DFT results

We ran transition-state theory on rev-vdW-DF2//r2SCAN+rVV10 (no better than guessing on published processes) on the initial uptake of (1-ethyl-1,4-cyclohexadiene)(ethylbenzene)ruthenium after the inhibitor trimethoxy(propyl)silane (100 Pa; a layer with a one-molecule gap in each cell wherever it stays) on bare TiN(100) versus amorphous SiO2 with 4.1 OH per nm² (precursor at 10 Pa) (remark: this method missed its lab check on sticking probabilities; first steps on ideal surfaces, not a film's selectivity; one patch of a glass that a learned potential made; the limits are for a further step that takes 1 s or no time; the reference surface relaxed to a lower form; the slab has a lower form; this approach missed its lab check on selectivity; uptake on SiO2 is rough; uptake on TiN(100) may be too low) and found that its lower limit of lg(r_TiN(100)/r_SiO2) at 150 °C is -10.2, its lower limit of lg(r_TiN(100)/r_SiO2) at 250 °C is -8.2, its lower limit of lg(r_TiN(100)/r_SiO2) at 350 °C is -6.7, its log10 of the TiN(100)/SiO2 uptake rate ratio, upper limit, at 150 °C is -4.1, its log10 of the TiN(100)/SiO2 uptake rate ratio, upper limit, at 250 °C is -0.4 and its log10 of the TiN(100)/SiO2 uptake rate ratio, upper limit, at 350 °C is 0.4.